First-principles data

Calculations on Ge₂SiN₄ (P2₁/m) (under biaxial strain of +2.4% in the (001) plane) with DFT (LDA) yield a longest distance from Ge to its first shell of neighbours of 1.860 Å and a strain normal to the (001) plane of -1.885 %.

With GLLB-SC, we obtain for ScGa₃Al₂N₆ (P3m1) a computed smallest direct gap of 4.048 eV.